Simulation summary

Within PBE0@PBE, SiGe (No. 166) is found to have a computed band gap of 1.5 eV. As measured, Si0.5Ge0.5 (alloy, amorphous) has an optical gap of 1.43 eV (film, hydrogenated a-Si,Ge:H, about 50 at.% Ge, magnetron sputtered, Tauc plot).
Within GGA-PBE, In4AlSb2As3 (C2) (remark: doubtful: it includes the strain energy of another functional's geometry) is found to have an energy of formation of -0.2 eV/atom.
LuScGaAlO6 (Cm) was studied in GGA-PBE, where its energy of formation equals -2.9 eV/atom.
Within r²SCAN, NiSi2 (No. 225) (-1.5% uniaxial strain along [001]) is found to have a density of 4.912 g/cm³, a mean distance to the nearest neighbour of 2.328 Å, a shortest distance from Si to its first shell of neighbours of 2.328 Å, a longest distance from Si to its first shell of neighbours of 2.328 Å and a mean transverse strain of 0.613 %. In the lab, unstrained NiSi2 (Fm-3m) shows a density of 4.83 g/cm³.
YSc2GaN4 (Cm) was studied in PET-OMat-S+D3(BJ) (machine-learned potential) (remark: without LO-TO splitting), where its top optical phonon equals 632 cm-1.
Ru3Mo (No. 47) was studied in GGA-PBEsol, where its density of states within about 0.2 eV of the Fermi level equals 0.965 states/eV per atom.
TiNbCo4 (No. 216) (-1.5% biaxial strain in the (001) plane) was studied in SevenNet-l3i5 (machine-learned potential), where its volume equals 12 Å³/atom.
GaAs was studied in GW (G0W0@PBE), where its computed smallest direct gap equals 0.948 eV. Measurements on it find a band gap of 1.42 eV (300 K).